Simulation summary

PBE gives a sheet of B4P3N (remark: doubtful: the cell and its end members may not have kept one structure) a mixing enthalpy ΔH_mix with respect to BN and BP in the same 2D structure of 259.1 meV per atom.